PBEsol+DMFT predicts that Fe5B2Si [I4/mcm] (at 3 GPa) has a max. long-lived d moment (PM state) of 0.884 μ_B, a highest instantaneous on-site magnetic moment of the d electrons of 1.912 μ_B and an effective mass enhancement of 2.193.

PBEsol+DMFT predicts that LaRuC2 [Cmcm] has a max. long-lived d moment (PM state) of 0.131 μ_B, a highest instantaneous on-site magnetic moment of the d electrons of 1.510 μ_B and an effective mass enhancement of 1.081.

PBEsol+DMFT predicts that Fe5RuPd4 [Cmmm] (-1% biaxial strain in the (100) plane) has a max. long-lived d moment (PM state) of 2.653 μ_B and a highest instantaneous on-site magnetic moment of the d electrons of 2.837 μ_B.

PBEsol+DMFT gives VCd12 [Im-3] a max. long-lived d moment (PM state) of 3.735 μ_B and a highest instantaneous on-site magnetic moment of the d electrons of 3.912 μ_B.

PBEsol+DMFT predicts that TiHf2VO8 [C222] (-1% biaxial strain in the (100) plane) has a max. long-lived d moment (PM state) of 0.981 μ_B and a highest instantaneous on-site magnetic moment of the d electrons of 1.535 μ_B.

PBEsol+DMFT gives Zr2MnNi2 [Immm] a max. long-lived d moment (PM state) of 3.126 μ_B and a highest instantaneous on-site magnetic moment of the d electrons of 3.373 μ_B.

PBEsol+DMFT gives Mn2N [Pnnm] (+1% biaxial strain in the (001) plane) a max. long-lived d moment (PM state) of 2.898 μ_B and a highest instantaneous on-site magnetic moment of the d electrons of 3.279 μ_B.

PBEsol+DMFT gives ordered Zr1.5Ti1.5Ir [R32] a max. long-lived d moment (PM state) of 0.192 μ_B, a highest instantaneous on-site magnetic moment of the d electrons of 1.624 μ_B and an effective mass enhancement of 1.123.